How well do first-principles methods describe Mn(H2PO4)2·2H2O (P21/c)?

Density: calculated: r2SCAN+U+rVV10 2.47 g/cm³ | lab: 2.4 g/cm³